Task: estimate the r2SCAN result for TaCoRuIn (F-43m).
Answer: calculated band gap with SOC 0.00 eV

Q: What does r2SCAN+rVV10 give for Sr2CaInO (P4/mmm)?
A: The average Sr Bader charge is 1.30 e, the average Ca Bader charge is 1.33 e, the average In Bader charge is -2.35 e and the average O Bader charge is -1.57 e.

Task: estimate the r2SCAN result for lanthanum copper oxyselenide (P4/nmm).
Answer: electron DOS mass mde 0.83 mₑ, CB effective density of states at 300 K 1.9e+19 per cm³, CB1–CB2 separation 0.22 eV, effective mass (holes) 0.87 mₑ, hole DOS mass mdh 2.0 mₑ and effective DOS Nv (T = 300 K) 7.1e+19 per cm³
Experimentally, LaCuOSe (P4/nmm) has a hole mass of 1.6 m_e (1.7e+21 carriers per cm³, 298 K, Mg-doped, degenerate p-type, epitaxial film, free-carrier absorption).

Task: estimate the r2SCAN result for MoZn5Al8 (I-4m2).
Answer: 4d orbital population per Mo atom (occupied states) 6.1, occupied Mo 4d band centre relative to EF -2.19 eV, 3d orbital population per Zn atom (occupied states) 9.9, occupied Zn 3d band centre relative to EF -7.80 eV, 3p orbital population per Al atom (occupied states) 2.4 and occupied Al 3p band centre relative to EF -4.12 eV